{"compound": "C2 S1 Se1 Ti4", "space_group": "P-6m2, No. 187", "method": "BEEF-vdW", "density of states within about 0.2 eV of the Fermi level [states/eV per atom]": 0.295}
{"compound": "Cd1 S4 Se2 Zn5", "space_group": "Pm, No. 6", "system": "neutral antisite S on the Se sublattice (site 1 of 2), supercell size: 24 atoms", "method": "HSE06", "calculated widest gap near the Fermi level [eV]": 2.672, "calculated gap between filled and empty levels [eV]": 2.672}
{"compound": "Cu1 Pt1", "space_group": "I41/amd, No. 141", "system": "(001) surface, 3.8-Å-thick slab", "method": "r2SCAN+SOC", "density of states within about 0.2 eV of the Fermi level [states/eV per atom]": 0.866}
{"compound": "As1 F5 K1 O1 Rb1", "space_group": "Imm2, No. 44", "method": "DSH", "calculated band gap [eV]": 9.22}